First-principles data

[DFT (LDA)] Ta5Nb in P2/m: density of states within about 0.4 eV of the Fermi energy = 1.301 states/eV per atom
[DFT-PBEsol] Mn2CoNiSb2 in R3m, Pb substituting for Sb (next to 3 Co and 1 Ni), sublattice concentration 1/8: density of states within about 0.4 eV of the Fermi energy = 0.465 states/eV per atom, spin polarisation near the Fermi level = 69.43 %, total magnetic moment per cell = 27.01 Bohr magnetons, maximum site-projected spin moment = 3.397 Bohr magnetons
[DFT-PBEsol] PdNiGe in Pmn21: density of states within about 0.4 eV of the Fermi energy = 0.389 states/eV per atom
[WC] NbMoAl10 in P312: density of states within about 0.4 eV of the Fermi energy = 0.422 states/eV per atom
[DFT-PBE] hcp Fe in P63/mmc (remark: doubtful): density of states within about 0.4 eV of the Fermi energy = 1.285 states/eV per atom
[DFT-PBE] NaAg2 in Fd-3m, In substituting for Na, sublattice concentration 1/8: density of states within about 0.4 eV of the Fermi energy = 0.314 states/eV per atom
[DFT-PBEsol] HfMoN2 in P-6m2, neutral interstitial N, 36-atom supercell: density of states within about 0.4 eV of the Fermi energy = 0.442 states/eV per atom
[DFT-PBE] LiMg14Sn in Amm2, neutral Li-on-Mg antisite (site 7 of 7), 32-atom cell: density of states within about 0.4 eV of the Fermi energy = 0.333 states/eV per atom
[DFT-PBE] Na2Zn2AsSb in P4mm, neutral Na interstitial, 24-atom cell: density of states within about 0.4 eV of the Fermi energy = 0.131 states/eV per atom
[DFT-PBE] iridium oxide in Cmmm, neutral Ir-site vacancy (site 2 of 2), (110)-oriented, in-plane biaxial strain of +1%, supercell size 24 atoms: density of states within about 0.4 eV of the Fermi energy = 0.598 states/eV per atom
[DFT-PBE] W2SnMoS6Se2, free-standing 2D crystal: density of states within about 0.4 eV of the Fermi energy = 0.380 states/eV per atom, enthalpy of mixing from the two-dimensional end members WMoS3Se and WSnS3Se of the same structure type = 121.6 meV/atom
[DFT-PBEsol] indium in Fm-3m, neutral O at an interstitial site, 27-atom supercell: density of states within about 0.4 eV of the Fermi energy = 0.458 states/eV per atom
[SCAN] Hf4TiN5 in C2/m: density of states within about 0.4 eV of the Fermi energy = 0.337 states/eV per atom
[DFT-PBEsol] PtAg3Cu4 in Cm: density of states within about 0.4 eV of the Fermi energy = 0.319 states/eV per atom
[DFT-PBEsol] PdNiSi in P31m, Sb substituting for Si (next to 6 Ni and 3 Pd), sublattice concentration 1/9: density of states within about 0.4 eV of the Fermi energy = 0.234 states/eV per atom
[vdW-DF-C09] TiMoTe4 in P-6m2: density of states within about 0.4 eV of the Fermi energy = 0.400 states/eV per atom
[DFT (LDA)] Au3In in Pmmn: density of states within about 0.4 eV of the Fermi energy = 0.303 states/eV per atom
[DFT-PBEsol] KIn2Ga2 in I4/mmm: density of states within about 0.4 eV of the Fermi energy = 0.304 states/eV per atom
[DFT-PBE] WMoGeSi3 in P4mm, neutral W-on-Si antisite (next to 4 Ge, 4 Mo, 1 Si and 1 W), 24-atom cell: density of states within about 0.4 eV of the Fermi energy = 0.313 states/eV per atom
[RPBE] hexagonal close-packed zinc: density of states within about 0.4 eV of the Fermi energy = 0.259 states/eV per atom
[DFT-r2SCAN] ZrSnS2Se2, free-standing 2D crystal: density of states within about 0.4 eV of the Fermi energy = 0.114 states/eV per atom
[rev-vdW-DF2] ScZn12 in C2/m, neutral H at an interstitial site, 26-atom supercell: density of states within about 0.4 eV of the Fermi energy = 0.217 states/eV per atom
[DFT (LDA)] Ti2CN in R-3m, P substituting for N, x_P = 14.3%: density of states within about 0.4 eV of the Fermi energy = 0.334 states/eV per atom
[DFT-PBE] Si2CGe in P3m1: density of states within about 0.4 eV of the Fermi energy = 0.213 states/eV per atom